{"formula": "Ca3UO6", "sg": "P21/c", "xc": "r²SCAN", "energy of formation [eV/atom]": -3.40, "measured": "Ca3UO6 (phase not stated): formation enthalpy = -3305.4 kJ/mol (298.15 K, solution calorimetry)"}
{"formula": "RaTi2O5", "sg": "Pnma", "xc": "r2SCANh", "energy of formation [eV/atom]": -3.38}
{"formula": "Sc2Co3Al", "sg": "R-3m", "xc": "r²SCAN", "volume [Å³/atom]": 14.7}
{"formula": "Cd5TeS4", "sg": "I-4", "xc": "the Bethe-Salpeter equation for an X-ray absorption spectrum (on r2SCAN's bands)", "cross-section at the first peak of the S K edge by the Bethe-Salpeter equation [Mb]": 0.31}
{"formula": "YIr3B2", "sg": "P6/mmm", "xc": "r²SCAN", "density [g/cm³]": 14.23, "energy above competing phases [meV/atom]": 13, "cohesive energy [eV/atom]": 7.07, "states at Fermi level [per eV per atom]": 0.28}
{"formula": "La2NiZn", "sg": "P21/m", "xc": "r2SCAN+rVV10", "shear modulus [GPa]": 10, "Young's modulus [GPa]": 28}
{"formula": "ZrTe2", "sg": "P-3m1", "case": "temperature: 300", "xc": "Boltzmann equation in PET-MAD, on a structure that the potential relaxed and DFT didn't", "share of the lattice thermal conductivity that is tunnelling between modes at 300 K by the Boltzmann equation in a learned potential [%]": 1.00, "share of the heat-carrying phonons' scattering that is by four-phonon collisions at 300 K by the Boltzmann equation in a learned potential [%]": 7.0, "free path beyond which half of the heat is carried at 300 K by the Boltzmann equation in a learned potential [nm]": 65.2, "lattice thermal conductivity along a at 300 K by the Boltzmann equation in a learned potential [W/(m K)]": 9.83, "lattice thermal conductivity along b at 300 K by the Boltzmann equation in a learned potential [W/(m K)]": 9.83, "lattice thermal conductivity along c at 300 K by the Boltzmann equation in a learned potential [W/(m K)]": 1.06}
{"formula": "ZnSnNb2O8", "sg": "C2/c", "case": "temperature: 300, grain: 20, mass of: Sn, mass: 47.9", "xc": "Boltzmann equation in the hybrid HSE06, with Sn's mass set to 47.9", "mean lattice thermal conductivity at 300 K by the Boltzmann equation in HSE06, with one element's mass changed [W/(m K)]": 4.41, "lattice thermal conductivity in its best direction at 300 K by the Boltzmann equation in HSE06, with one element's mass changed [W/(m K)]": 5.76, "lattice thermal conductivity in its worst direction at 300 K by the Boltzmann equation in HSE06, with one element's mass changed [W/(m K)]": 3.22, "ratio of the best direction's lattice thermal conductivity to the worst's at 300 K by the Boltzmann equation in HSE06, with one element's mass changed": 1.79, "mean lattice thermal conductivity with one isotope of each element at 300 K by the Boltzmann equation in HSE06, with one element's mass changed [W/(m K)]": 4.43, "mean width of the phonons, as a share of their frequency, at 300 K by the Boltzmann equation in HSE06, with one element's mass changed [%]": 2.27}